Calculated properties

| formula | symmetry | system | theory | remark | result |
|---|---|---|---|---|---|
| orthorhombic ordered LaPt<sub>2</sub>Sn<sub>0.5</sub>Si<sub>1.5</sub> | C222 | - | r²SCAN | - | density of states N(E) averaged over approximately E<sub>F</sub> ± 0.4 eV 0.480 states/eV per atom |
| RuAgCuO4 | Imma | - | HSE | doubtful | largest atomic spin magnetic moment 2.073 Bohr magnetons |
| tetragonal VCr<sub>2</sub>Mn | I4/mmm | Co atom occupying a Mn lattice site (Co<sub>Mn</sub>), sublattice concentration 1/8 | r²SCAN | doubtful: the cells may be in different spin or electronic states, so their differences needn't come from the stated change | density of states N(E) averaged over approximately E<sub>F</sub> ± 0.4 eV 0.344 states/eV per atom; spin polarization near the Fermi level 17.96 %; net spin magnetization integrated over the cell 1.206 Bohr magnetons; largest atomic spin magnetic moment 3.020 Bohr magnetons |
| rhombohedral YInS<sub>2</sub> | R3m | - | GGA-PBEsol | - | stiffness matrix element C44 17.49 GPa; Poisson's ratio (Hill) 0.290; longitudinal sound speed in the polycrystalline material 4.091 km s⁻¹; polycrystalline shear wave velocity 2.223 km s⁻¹; θ<sub>D</sub> from the mean sound velocity 253.7 K |